Calculations on S-site P (PS) (site 4 of 4) in Pb2SnS2Se (space group Pm, no. 6) (substitution level 1/8) with HSE06 hybrid DFT yield a substitutional energy of 1.57 eV. With r2SCAN+rVV10, we obtain for In-site Li (LiIn) in φ-AgIn2 (space group I4/mcm, no. 140) (substitution level 1/16) a substitutional energy of -0.36 eV. With MS1, we obtain for Cu-site Ag (AgCu) (site 2 of 2) in Cu3SbTe4 (space group I-42m, no. 121) (substitution level 1/12) (remark: doubtful: it includes the strain energy of another functional's geometry) a substitutional energy of 0.09 eV. Calculations on a substitutional Be dopant (BeGe) in Ge (space group P-3m1, no. 164) (substitution level 1/36) with vdW-DF3-opt1 (remark: doubtful) yield a substitutional energy of 0.70 eV. With DFT (PBEsol), we obtain for H substituting for F (site 1 of 3) in Na3ScF6 (space group P21/c) (1 in 24) a substitutional energy of 5.03 eV. Calculations on Te-site As (AsTe) (site 2 of 2) in Mo2SSe2Te (space group Cm, no. 8) (substitution level 1/4) with HSE06+D3(BJ) yield a substitutional energy of 0.83 eV. With HSE06 hybrid DFT, we obtain for As substituting for S (site 2 of 3) in Ag2GeSbS4 (space group Pmn21) (1 in 16) (remark: doubtful: the cells may differ in a second way, such as a distortion that only some of them made, so their differences needn't come from the stated change) a substitutional energy of 0.17 eV. Calculations on In-site Zn (ZnIn) in ordered In0.5Al0.5Bi (space group I-42d, no. 122) (substitution level 1/8) with DFT (PBEsol) yield a substitutional energy of 0.35 eV.